DFT results

| crystal | symmetry | case | experiment | method | result |
|---|---|---|---|---|---|
| zinc-blende GaP | F-43m | +2.4% biaxial strain in the (001) plane | unstrained GaP (F-43m): hole mobility = 150 cm²/(V s) (298 K); unstrained GaP (zincblende, F-43m): electron mobility = 160 cm²/(V s) (300 K, drift mobility) | PBEsol on HSE06 bands + SOC | direction-averaged μe at 300 K 475.4 cm2/V·s; average in-plane electron mobility at 300 K (strain plane) 625.2 cm2/V·s; 300 K electron mobility, perpendicular to the plane of strain 175.8 cm2/V·s; 300 K hole mobility μp, avg. over crystal directions 631.6 cm2/V·s; μp (∥ strained plane, avg., 300 K) 495.1 cm2/V·s; hole drift mobility perpendicular to the plane of strain (T = 300 K) 904.5 cm2/V·s |
| c-boron monophosphide | - | under an applied pressure of 20 GPa | BP (F-43m) at ambient pressure: hole mobility = 500 cm²/(V s) (300 K, drift mobility, purest material); BP (zincblende, F-43m) at ambient pressure: electron mobility = 120 cm²/(V s) | PBEsol on HSE06 bands + SOC | direction-averaged μe at 300 K 1093 cm2/V·s; 300 K hole mobility μp, avg. over crystal directions 839.6 cm2/V·s |
| cubic BAs | F-43m | -0.8% biaxial strain in the (111) plane | - | PBEsol on HSE06 bands + SOC | direction-averaged μe at 300 K 1332 cm2/V·s; average in-plane electron mobility at 300 K (strain plane) 1289 cm2/V·s; 300 K electron mobility, perpendicular to the plane of strain 1419 cm2/V·s; 300 K hole mobility μp, avg. over crystal directions 2912 cm2/V·s; μp (∥ strained plane, avg., 300 K) 3666 cm2/V·s; hole drift mobility perpendicular to the plane of strain (T = 300 K) 1406 cm2/V·s |
| zinc blende gallium(III) antimonide | - | - | electron mobility = 5000 cm²/(V s) (cubic, 300 K), hole mobility = 1000 cm²/(V s) (zincblende, 300 K) | PBEsol on HSE06 bands + SOC | direction-averaged μe at 300 K 34180 cm2/V·s; μe along the stress axis at 300 K 34180 cm2/V·s; average electron mobility perpendicular to the stress at 300 K 34180 cm2/V·s; 300 K hole mobility μp, avg. over crystal directions 937.7 cm2/V·s; μh along the stress axis at 300 K 937.7 cm2/V·s; average hole mobility perpendicular to the stress at 300 K 937.7 cm2/V·s |